Calculated properties

Calculations on the reaction Ru(EtCp)2 → C14H17Ru* + H* (by C-H scission; Ru(EtCp)2 = bis(ethylcyclopentadienyl)ruthenium) at a full inhibitor layer of imidazole (bound by imidazole → C3H3N2* + ½ H2; 4.4 per nm²), less one molecule per cell, on bare Ru(0001) (1.57 nm² cell, gas at 10 Pa) with transition-state theory on optB88-vdW//r2SCAN+rVV10 (remark: not checked against measurements; with estimated vibrations) yield an Arrhenius activation energy for reaction from the adsorbed state (250 °C) of 0.42 eV, a log10(k/s⁻¹) from the adsorbed state at 250 °C of 8.8 and a base-10 logarithm of the reactive sticking coefficient, 250 °C of -1.0.
Calculations on the reaction Ru(tmm)(CO)3 → C7H5O3Ru* + H* (by C-H scission; Ru(tmm)(CO)3 = tricarbonyl(trimethylenemethane)ruthenium) on bare NiAl(110) (0.92 nm² cell, gas at 10 Pa) with transition-state theory on rev-vdW-DF2//r2SCAN+rVV10 (remark: this method missed its lab check on sticking probabilities; a higher saddle may lie on the way; the adsorbed molecule has a nearly broken bond; with estimated vibrations) yield an Arrhenius activation energy for reaction from the adsorbed state (250 °C) of 0.70 eV and a log10(k/s⁻¹) from the adsorbed state at 250 °C of 6.7.
With transition-state theory on ωB97M-V//r2SCAN+rVV10, we obtain for the reaction MoH2(C5H5)* + H2 → MoH3(C5H5)* + H* (with that H on an atom that held the fragment) on amorphous Si3N4 with 4.3 NH2 and 4.3 NH per nm², carrying the product of N-H* + MoCp2H2 → N-MoH2(C5H5)* + CpH (1.16 nm² cell, gas at 10 Pa) (remark: not checked against measurements; includes a rearrangement of the surface; its edge-sharing tetrahedra may be unusually reactive; one patch of a glass that a learned potential made; the slab has a lower form) an Arrhenius activation energy for reaction from the adsorbed state (250 °C) of 0.74 eV, a log10(k/s⁻¹) from the adsorbed state at 250 °C of 6.0 and a log₁₀ of the forward reaction rate per surface site (s⁻¹) at 250 °C, back reaction ignored of -4.2.
Calculations on the reaction C5H7O2* + H2O → Hacac + OH* at a full inhibitor layer of acetylacetone (enol) (bound by Hacac + OH* → C5H7O2* + H2O; 3.3 per nm²) on amorphous HfO2 with 6.7 OH per 100 Å² of surface (1.19 nm² cell, gas at 10 Pa) with transition-state theory on optB88-vdW//r2SCAN+rVV10 (remark: r2SCAN+rVV10 missed its lab check on layers' densities and losses; a lower path may exist; one patch of a glass that a learned potential made; the saddle may be that of another motion) yield an Arrhenius activation energy for reaction from the adsorbed state (250 °C) of 1.96 eV, a log10(k/s⁻¹) from the adsorbed state at 250 °C of -6.3, a log10(k_−1/s⁻¹) for the reverse step at 250 °C of 12.2 and a base-10 logarithm of the reactive sticking coefficient, 250 °C of -14.8.
Calculations on the reaction RuCpEt(CO)2 → Ru(C5H5)(CO)2* + Et* (RuCpEt(CO)2 = dicarbonyl(cyclopentadienyl)(ethyl)ruthenium) at a full inhibitor layer of acetic acid (bound by AcOH → C2H3O2* + ½ H2; 5.6 per nm²) on bare TiN(100) (1.78 nm² cell, gas at 10 Pa) with transition-state theory on r2SCAN+rVV10 (remark: not checked against measurements; an unconfirmed saddle; with estimated vibrations) yield an Arrhenius activation energy for reaction from the adsorbed state (250 °C) of 2.47 eV, a log10(ν / s⁻¹) of the reaction out of the adsorbed state at 250 °C of 13.7, a log10(k/s⁻¹) from the adsorbed state at 250 °C of -10.1 and a log₁₀ of the forward reaction rate per surface site (s⁻¹) at 250 °C, back reaction ignored of -20.4.
Calculations on the reaction C2H5O* + H2 → EtOH + H* at a full inhibitor layer of ethanol (bound by EtOH + OH* → C2H5O* + H2O; 4.7 per nm²) on amorphous Ta2O5 with 4.7 OH per 100 Å² of surface (1.27 nm² cell, gas at 10 Pa) with transition-state theory on optB88-vdW//r2SCAN+rVV10 (remark: r2SCAN+rVV10 missed its lab check on layers' densities and losses; a higher saddle may lie on the way; an unconfirmed saddle; one patch of a glass that a learned potential made; the slab has a lower form; with estimated vibrations) yield an Arrhenius activation energy for reaction from the adsorbed state (250 °C) of 1.27 eV, a log10(k/s⁻¹) from the adsorbed state at 250 °C of -0.6 and a base-10 logarithm of the reactive sticking coefficient, 250 °C of -17.7.
Calculations on the reaction O-H* + Co(iPr-amd)2 → O-Co(iPr-amd)* + HiPr-amd (Co(iPr-amd)2 = bis(N,N'-diisopropylacetamidinato)cobalt) on amorphous SiO2 with 4.1 OH per nm² (1.45 nm² cell, gas at 10 Pa) with transition-state theory on HSE06-D3(BJ)//r2SCAN+rVV10 (remark: r2SCAN+rVV10 missed its lab check on sticking probabilities; from a constrained structure, not a true saddle; one patch of a glass that a learned potential made; the slab has a lower form; with estimated vibrations) yield an Arrhenius activation energy for reaction from the adsorbed state (250 °C) of 0.53 eV, a log10(k/s⁻¹) from the adsorbed state at 250 °C of 4.2 and a base-10 logarithm of the reactive sticking coefficient, 250 °C of -3.6.
Calculations on the reaction [C6H5O3P]H* + MoCl5 → [C6H5O3P]MoCl4* + HCl at a full inhibitor layer of phenylphosphonic acid (bound by PhPO3H2 + OH* → PC6H6O3* + H2O; 3.6 per nm²) on amorphous Al2O3 with 7.2 OH per 100 Å² of surface (1.11 nm² cell, gas at 10 Pa) with transition-state theory on HSE06-D3(BJ)//r2SCAN+rVV10 (remark: not checked against measurements; one patch of a glass that a learned potential made; the slab has a lower form; with estimated vibrations) yield an Arrhenius activation energy for reaction from the adsorbed state (400 °C) of 2.15 eV, a log10(k/s⁻¹) from the adsorbed state at 400 °C of -5.7 and a base-10 logarithm of the reactive sticking coefficient, 400 °C of -15.1.
With transition-state theory on rev-vdW-DF2//r2SCAN+rVV10, we obtain for the reaction [C6H6N]* + AlCl3 → Cl* + [C6H6N]AlCl2 at a full inhibitor layer of aniline (bound by aniline → C6H6N* + ½ H2; 5.4 per nm²), less one molecule per cell, on clean copper (111) surface (1.48 nm² cell, gas at 10 Pa) (remark: not checked against measurements; a lower path may exist; with estimated vibrations) an Arrhenius activation energy for reaction from the adsorbed state (250 °C) of 1.21 eV, a log10(k/s⁻¹) from the adsorbed state at 250 °C of 1.4 and a base-10 logarithm of the reactive sticking coefficient, 250 °C of -7.4.
Calculations on the reaction N-H* + MoCl5 → N-MoCl4* + HCl on Si(100)-(2×1), with one NH2 and one H on each dimer, and every NH2 on the same side of the row (1.18 nm² cell, gas at 10 Pa) with transition-state theory on optB88-vdW//r2SCAN+rVV10 (remark: r2SCAN+rVV10 missed its lab check on sticking probabilities; a higher saddle may lie on the way; includes a rearrangement of the surface; the adsorbed molecule has a nearly broken bond; the saddle covers only part of the step; the saddle may be that of another motion) yield an Arrhenius activation energy for reaction from the adsorbed state (250 °C) of 0.41 eV and a log10(k/s⁻¹) from the adsorbed state at 250 °C of 7.6.
Calculations on the reaction PH2(tBu) → PH(tBu)* + H* (PH2(tBu) = (tert-butyl)phosphine) on Ge(100)-(2×1):H with one H per dimer atom (1.28 nm² cell, gas at 10 Pa) with transition-state theory on ωB97M-V//r2SCAN+rVV10 (remark: r2SCAN+rVV10 missed its lab check on sticking probabilities) yield an Arrhenius activation energy for reaction from the adsorbed state (250 °C) of 1.37 eV, a log10(k/s⁻¹) from the adsorbed state at 250 °C of -1.3, a log10(k_−1/s⁻¹) for the reverse step at 250 °C of -0.5 and a log₁₀ of the forward reaction rate per surface site (s⁻¹) at 250 °C, back reaction ignored of -9.9.
Calculations on the reaction MoOCl4 → MoOCl3* + Cl* on W(110)-(2×1)-O (0.5 ML, threefold hollow sites) (1.13 nm² cell, gas at 10 Pa) with transition-state theory on rev-vdW-DF2//r2SCAN+rVV10 (remark: this method missed its lab check on sticking probabilities; a structure isn't fully relaxed; includes a rearrangement of the surface; with estimated vibrations) yield an Arrhenius activation energy for reaction from the adsorbed state (250 °C) of 0.07 eV and a log10(k/s⁻¹) from the adsorbed state at 250 °C of 12.3.
With transition-state theory on ωB97M-V//r2SCAN+rVV10, we obtain for the reaction O-H* + Hf(NEtMe)4 → O-Hf(NEtMe)3* + HNEtMe (Hf(NEtMe)4 = tetrakis(ethylmethylamido)hafnium) on fully OH-covered 4H-SiC(0001) with one OH on each top Si site (1.80 nm² cell, gas at 10 Pa) (remark: r2SCAN+rVV10 missed its lab check on sticking probabilities; on the hexagonally stacked one of this polytype's two terraces) an Arrhenius activation energy for reaction from the adsorbed state (250 °C) of 0.20 eV, a log10(k/s⁻¹) from the adsorbed state at 250 °C of 10.5, a log10(k_−1/s⁻¹) for the reverse step at 250 °C of 8.6 and a base-10 logarithm of the reactive sticking coefficient, 250 °C of -1.6.
Calculations on the reaction SiCl4 → SiCl3* + Cl* on Si0.5Ge0.5(100)-p(2×2) (bare surface, buckled dimers) (1.22 nm² cell, gas at 10 Pa) with transition-state theory on r2SCAN+rVV10 (remark: this method missed its lab check on sticking probabilities; a lower path may exist; one random arrangement of the alloy; the saddle covers only part of the step) yield an Arrhenius activation energy for reaction from the adsorbed state (250 °C) of 0.42 eV and a log10(ν / s⁻¹) of the reaction out of the adsorbed state at 250 °C of 12.1.
Calculations on the reaction InCp → In* + C5H5* (InCp = (cyclopentadienyl)indium) at a full inhibitor layer of (dimethylamino)trimethylsilane (bound by SiMe3(NMe2) → SiC5H14N* + ½ H2; 2.0 per nm²), less one molecule per cell, on clean molybdenum (110) surface (1.54 nm² cell, gas at 10 Pa) with transition-state theory on r2SCAN+rVV10 (remark: not checked against measurements; with estimated vibrations) yield an Arrhenius activation energy for reaction from the adsorbed state (250 °C) of 0.42 eV, a log10(ν / s⁻¹) of the reaction out of the adsorbed state at 250 °C of 13.1, a log10(k/s⁻¹) from the adsorbed state at 250 °C of 9.1, a log10(k_−1/s⁻¹) for the reverse step at 250 °C of 4.4 and a base-10 logarithm of the reactive sticking coefficient, 250 °C of 0.0.
With transition-state theory on optB88-vdW//r2SCAN+rVV10, we obtain for the reaction Hf(NMe2)4 → C8H23HfN4* + H* (by C-H scission; Hf(NMe2)4 = tetrakis(dimethylamido)hafnium) on clean iridium (111) surface (1.02 nm² cell, gas at 10 Pa) (remark: r2SCAN+rVV10 missed its lab check on sticking probabilities; crowded by its periodic images) an Arrhenius activation energy for reaction from the adsorbed state (250 °C) of 0.91 eV, a log10(k/s⁻¹) from the adsorbed state at 250 °C of 3.9, a log10(k_−1/s⁻¹) for the reverse step at 250 °C of 3.1 and a base-10 logarithm of the reactive sticking coefficient, 250 °C of 0.0.